When Sr3CaGe2O8 (space group Amm2, No. 38) is calculated with MACE-MPA-0 (machine-learned potential), the bulk modulus B is 122 GPa.

We ran DFT (r2SCAN) on Ru7Co intermetallic (space group P-6m2, No. 187) and found that its bulk modulus B is 313 GPa.

When WPt2Ge3 (space group Pmc21) is calculated with PET-OMAD-S (machine-learned potential), the bulk modulus B is 186 GPa.

When La2FeGaC (space group P4/mmm) is calculated with MACE-MPA-0 (machine-learned potential), the bulk modulus B is 74 GPa.

When cesium rubidium silver phosphide (CsRbAgP) (space group Ama2, No. 40) is calculated with DFT (PBEsol), the bulk modulus B is 21 GPa.

We ran DFT (PBEsol) on Mo3Cr4 intermetallic (space group I4/mmm, No. 139) and found that its bulk modulus B is 273 GPa.

We ran DFT (PBEsol) on BaPtPdAl2 intermetallic (space group Cmme, No. 67) (remark: doubtful: it relaxed to a cell whose proportions differ from the given one's by over 8%) and found that its bulk modulus B is 88 GPa.

When NaLiH6Si4O12 (space group Cc, No. 9) is calculated with DFT (PBEsol), the bulk modulus B is 41 GPa.